Computed values

| Formula | Space group | System | Functional | Remark | Result |
|---|---|---|---|---|---|
| amorphous oxide of In and Zn in the atomic ratio 1:1 | - | Zn atom (bonded to 3 O; to 4 O without the defect; 1.69 Å from the defect) at an O vacancy (charge 0; the missing O was bonded to 1 In and 3 Zn; nearest metals In at 1.7 Å, Zn at 1.7 Å, Zn at 1.7 Å, Zn at 2.6 Å and Zn at 3.3 Å) | HSE06 on r2SCAN geometries | such values missed their lab check; a learned potential made the glass | quadrupole coupling C_Q of ⁶⁷Zn -22.2 MHz |
| the reaction Rh(Me-amd)* → Rh* + Me-amd* on Al/Rh-terminated RhAl(110) | - | Me-amd: N,N'-dimethylacetamidinate | r2SCAN+rVV10//rev-vdW-DF2 | the same calculation in rev-vdW-DF2 missed its lab check | activation barrier from the adsorbed reactant 0.06 eV |
| gas-phase reaction ZnFCl → ZnCl + F | - | - | a collision-limit estimate on ωB97M-V//PBE0-D3(BJ) | not checked against measurements | log10 of an upper bound on the high-pressure rate constant in s⁻¹ (200 °C) -38.5; log10 of an upper bound on the high-pressure rate constant in s⁻¹ (300 °C) -28.8; log10 of an upper bound on the high-pressure rate constant in s⁻¹ (400 °C) -22.0 |
| bond scission of adsorbed CCHCHCHC that gives CCHCHCC* and H* on copper (111) | - | - | r2SCAN+rVV10//rev-vdW-DF2 | not checked against measurements | reaction energy (each species adsorbed separately) 0.50 eV |
| reaction Ru(cymene)(chd)* → Ru(cymene)* + chd* on Ru(10-15) | - | chd: 1,3-cyclohexadiene, cymene: p-cymene | RPBE//rev-vdW-DF2 | this method puts whole depositions too far uphill | reaction energy (each species adsorbed separately) -1.01 eV |
| gas-phase reaction AsH2(OEt) → AsH + EtOH | - | - | ωB97M-V//PBE0-D3(BJ) | not checked against measurements; the products need a change of spin | activation enthalpy at 298 K (one step) 211.7 kJ/mol; Gibbs energy of activation at 298 K and 1 bar (one step) 210 kJ/mol; Gibbs energy of activation at 500 K and 1 bar (one step) 208 kJ/mol; Gibbs energy of activation at 700 K and 1 bar (one step) 207 kJ/mol |
| amorphous Ga-Zn oxide (Ga:Zn = 1:2) | - | O atom (bonded to 2 Ga and 1 Zn; 2.66 Å from the defect) at interstitial H (charge -1; as H on metal; nearest metals Ga at 1.6 Å, Zn at 1.8 Å, Zn at 2.8 Å, Ga at 2.9 Å and Ga at 2.9 Å) | r²SCAN | not checked against measurements; a learned potential made the glass; usually not the lowest form at this charge; without the cell's charged background, about 0.2 eV higher per unit of positive charge; with the core hole its sign may differ | initial-state O 1s binding-energy shift (relative to its element's mean in the defect-free film) 0.19 eV; initial-state O 1s binding-energy shift (relative to the same atom without the defect) -0.19 eV |
| the gas-phase dissociative ionization e⁻ + InCl2(OH) → InCl2 + OH⁺ + 2 e⁻ | - | - | r2SCAN-D4//ωB97X-D3(BJ) | not checked against measurements | thermochemical threshold energy at 0 K 16.32 eV |
| anatase TiO2:Gd,F (1 Gd replacing Ti, 1 F replacing O, 8-formula-unit cell) | - | lowest-energy config. found, stress = 0, SG Cm | r2SCAN+rVV10 | not checked against measurements | mean bond length of Ti 1.937 Å; shortest bond of Ti 1.845 Å; effective coordination number of Ti 5.8; largest displacement of Ti from its ideal site 0.30 Å; mean bond length of Gd 2.247 Å; shortest bond of Gd 2.154 Å |
| slab model of the orthorhombic Pca21 Hf0.5Zr0.5O2 (101) surface (free-standing, 8 cation layers) | - | polarization along c, alternating Hf and Zr planes, 3 O per 37 Å² cell on each surface replaced by 2 F each | r2SCAN+rVV10 | not checked against measurements | effective coordination number in cation layer 1 (counted from the polarization's positive face) 5.3; effective coordination number in cation layer 2 (counted from the polarization's positive face) 7.1; effective coordination number in cation layer 3 (counted from the polarization's positive face) 6.7; effective coordination number in cation layer 4 (counted from the polarization's positive face) 6.3; effective coordination number in cation layer 5 (counted from the polarization's positive face) 6.2; effective coordination number in cation layer 6 (counted from the polarization's positive face) 6.7 |
| coherently strained Ni on TiN(111) with a full O monolayer where the next N layer would sit | - | 3 monolayers | r2SCAN+rVV10 | an idealized termination | work function 4.18 eV; shortest distance from the first layer to substrate O 1.91 Å; Bader charge per atom of the first layer 0.28 e; magnitude of the top layer's Hirshfeld spin moment per atom 1.03 μB; top layer's d-band centre relative to the Fermi level -1.80 eV |
| gaseous Mg(NMe2)2 | - | name: bis(dimethylamido)magnesium | ωB97M-V//ωB97X-D3(BJ) | not checked against measurements | vertical ionization energy 7.48 eV; adiabatic ionization energy 7.22 eV; adiabatic electron affinity 0.34 eV; anion vertical detachment energy 0.92 eV |
| reactant complex of the gas-phase reaction MoH2Cp2 + C6H5OH → MoH(OC6H5)Cp2 + H2 | - | singlet; second reactant: a molecular model of a phenolic hydroxyl; surface modeled: an oxidised carbon mask, or a resist | ωB97M-V//ωB97X-D3(BJ) | not checked against measurements | enthalpy at 298 K relative to the separated reactants -37.2 kJ/mol |
| a-SiO2 with a surface OH coverage of 4.1 per nm² | - | reaction OH* + imidazole → N2C3H3* + H2O, 1.45 nm² supercell, gas pressure 10 Pa | transition-state theory on r2SCAN+rVV10 | not checked against measurements; one patch of a glass that a learned potential made; the reference surface relaxed to a lower form; the slab has a lower form | Arrhenius activation energy of desorption of the gaseous product (250 °C) 0.24 eV; log10 of the prefactor of desorption of the gaseous product in s⁻¹ (250 °C) 15.2; log10 of the rate constant of desorption of the gaseous product in s⁻¹ (250 °C) 12.8 |
| Ir(111), with a quarter layer of O in fcc hollows (2×2) | - | I atom (bonded to Hf) of intact adsorbed HfI4, coverage 0.98 per nm² | PBEsol ΔSCF on r2SCAN+rVV10 geometries | its lab check passed, but had no case like this; partly dissociated, with a bond stretched by over 18%; at best metastable, as a reacted form is lower; a bond of the surface opens | core-level I 3d5/2 binding energy (from the Fermi level, calibrated to one measured line) 618.79 eV |
| β-Si3N4 | P63/m | Na on Si's site, with the pure elements as reservoirs | rev-vdW-DF2 with HSE06 band edges | not converged with the cell's size; an unsure finite-size correction; not checked against measurements | formation energy with Fermi level in mid gap 6.01 eV; most stable charge with Fermi level in mid gap -3 e |
| amorphous Ga-Zn oxide (Ga:Zn = 1:1) | - | Ga atom (bonded to 5 O; 3.48 Å from the defect) at an O vacancy (charge 0; the missing O was bonded to 3 Ga; nearest metals Ga at 1.5 Å, Ga at 1.7 Å, Ga at 2.7 Å, Zn at 3.1 Å and Zn at 3.2 Å) | r²SCAN | such values missed their lab check; a learned potential made the glass | quadrupole coupling C_Q of ⁷¹Ga 16.8 MHz; field-gradient asymmetry η 0.29 |
| molybdenum | Im-3m | [110] tensile deformation with full transverse and shear relaxation | r²SCAN | past the first instability in r2SCAN | lowest phonon frequency (over a small supercell's wavevectors without the translations, negative if imaginary, at 22.5% tensile strain) -2.32 THz; lowest phonon frequency (over a small supercell's wavevectors without the translations, negative if imaginary, at 25% tensile strain) -3.32 THz |
| Zr3Al | Pm-3m | interstitial Al, in an open site, not as a dumbbell, lowest such form found | RPBE + dilute-defect thermodynamics | not checked against measurements | effective (Arrhenius) formation energy at 300 °C (stoichiometric crystal) 3.68 eV; effective (Arrhenius) formation energy at 300 °C (0.2 at.% excess Al) 3.09 eV; effective (Arrhenius) formation energy at 300 °C (0.2 at.% excess Zr) 4.28 eV |
| cerium-doped Hf0.25Zr0.75O2 in the polar Pca2_1 phase, Ce on 6.25% of cation sites | - | stress-free, single Zr23Hf7Ce2O64 special quasirandom structure, collective polarization reversal through the nonpolar tetragonal intermediate | r²SCAN | not checked against measurements | switching barrier 40.1 meV per formula unit; energy of the reversed state relative to the start, with the dopants left in place 2.5 meV per formula unit; spontaneous polarization (half the charge switched along c) 49.3 μC/cm² |
| amorphous 4:1:1 indium-gallium-zinc oxide | - | Zn atom (neighbours O at 1.94, 1.94, 2.02 and 2.13 Å; H at 1.73 Å; nearest metal Zn at 2.66 Å; 1.73 Å from the defect) at interstitial H (charge 0; as H on metal; nearest metals Zn at 1.7 Å, In at 2.7 Å, In at 2.7 Å, In at 2.8 Å and In at 3.0 Å) | HSE06 on r2SCAN geometries | a learned potential made the glass; this form is never the stable one in HSE06 | net s spin on the atom (in its PAW sphere) -0.017 electrons; net p spin on the atom (in its PAW sphere) 0.002 electrons; net d spin on the atom (in its PAW sphere) 0.067 electrons |
| fluorinated bixbyite In2O3(111), with 3.4 F per nm² | - | reaction In* + 3 F* + TMEDA(g) → In vacancy + InF3(TMEDA)(g) (TMEDA = tetramethylethylenediamine) at a top In atom (originally bonded to 3 O and 3 F), 1.78 nm² cell | HSE06-D3(BJ)//r2SCAN+rVV10 | not checked against measurements | overall reaction energy per atom removed 3.86 eV |
| Hf0.5Zr0.5O2 in the polar orthorhombic Pca2_1 structure doped with Ge at 3.12% of cation sites and containing uncompensated O vacancies at 3.12% of O sites | - | σ = 0, one Zr16Hf15GeO62 SQS supercell, coherent polarization reversal with polar/spacer layer exchange | r²SCAN | not checked against measurements; another path to the same state is lower | switching barrier 70.7 meV per formula unit |
| interstitial O in a stack of monoclinic HfO2(001) between Ti3AlC(001) electrodes | - | 7.6 Å from the electrode's outer plane at interface 1, in the monoclinic HfO2, 7.5×10¹³ per cm² | LAK | one site in one model; the defect moves or rebonds away from this site; a lone defect's would differ; far spins add noise; only one void was searched; not checked against measurements | formation energy at the electrode's Fermi level (against O2 molecules) -4.72 eV |